Calculated properties

PBE gives PdCoNi5AgIn4 in Pmm2 a mean distance from Co to its 10 nearest neighbours of 2.640 Å.